amorphous In-Zn oxide (In:Zn = 1:3), O atom (bonded to 4 Zn; 3.08 Å from the defect) at interstitial H (charge -1; as a hydroxyl; nearest metals Zn at 2.3 Å, Zn at 2.5 Å, Zn at 2.7 Å, In at 2.7 Å and In at 2.7 Å) by r²SCAN (remark: such values missed their lab check; a learned potential made the glass; it may ionize in a larger cell; metals trap two of the electrons, and in HSE06 such forms are almost never as stable as charge +1) => ¹⁷O quadrupole coupling C_Q (eQV_zz/h) -2.01 MHz, asymmetry parameter η of the electric field gradient tensor 0.68
titanium disilicide (space group Fddd, no. 70), freestanding 0.62 nm (010) film, j ∥ [10$\bar{1}$], 300 K, a < b < c setting, 9 layers of atoms, top and bottom cleaved 0.72 Å beyond the next Ti layer to expose Si, top covered with an ordered array of 4.9 H adatoms per nm² by RPBE on rescaled r2SCAN geometries (remark: not checked against measurements) => Sharvin conductance per width G$_{Sh}$/W at a Fermi-level offset of -0.2 eV 3.29 G₀/nm, Sharvin conductance per width G$_{Sh}$/W at a Fermi-level offset of -0.1 eV 2.73 G₀/nm, Sharvin conductance per width G$_{Sh}$/W at a Fermi-level offset of +0.1 eV 2.80 G₀/nm, Sharvin conductance per width G$_{Sh}$/W at a Fermi-level offset of +0.2 eV 3.90 G₀/nm